| crystal | symmetry | case | method | remark | specific surface energy [J m⁻²] | experiment |
|---|---|---|---|---|---|---|
| Al2O3 | P63/mmc | (21-30) surface | r2SCAN | - | 1.79 | Al2O3 (phase not stated): mean surface energy 0.905 J/m² (polycrystal) |
| Cr2B | Fddd | (131) surface | r2SCAN | - | 3.22 | - |
| MgGaCrO<sub>4</sub> (001) | Imma, no. 74 | - | r2SCAN | - | 1.39 | - |
| cubic SrZrO3 | Pm-3m | (211) surface | r2SCAN | - | 1.40 | - |
| GdCuHg<sub>16</sub>Be<sub>2</sub>Se<sub>20</sub> (001) | P-4, no. 81 | - | r²SCAN+rVV10 | - | 0.36 | - |
| CaMgPd (100) | Pnma, no. 62 | - | r2SCAN | - | 0.90 | - |
| NiCoO<sub>2</sub> (11-3) | C2/m, no. 12 | - | r2SCAN | - | 1.52 | - |
| Ti<sub>5</sub>Ta<sub>2</sub>N<sub>8</sub> (0001) | R-3m, no. 166 | - | r2SCAN | - | 0.63 | - |
| Nb<sub>6</sub>I<sub>13</sub>F (111) | Cc, no. 9 | - | r²SCAN+rVV10 | may be polar | 0.20 | - |
| GaIrO<sub>4</sub> (010) | Cmmm, no. 65 | - | r2SCAN | - | 0.74 | - |
| Zr5Ge3Te | Cmcm | (100) surface | r2SCAN | - | 1.42 | - |
| Mg<sub>4</sub>Zn<sub>2</sub>As<sub>2</sub>Te<sub>3</sub> (10-17) | R-3m, no. 166 | - | r²SCAN+rVV10 | - | 0.62 | - |
| ScNi4Si | P63/mmc | (11-24) surface, no spin | r2SCAN | - | 2.03 | - |
| Cs<sub>2</sub>Cd<sub>3</sub>S<sub>4</sub> (010) | Ibam, no. 72 | - | r²SCAN+rVV10 | - | 0.39 | - |
| CaNiSi<sub>2</sub>O<sub>6</sub> (13-1) | C2/c, no. 15 | - | r²SCAN+U | - | 1.15 | - |
| ZnNi<sub>4</sub>O<sub>8</sub> (01-15) | R-3m, no. 166 | - | r2SCAN | - | 1.04 | - |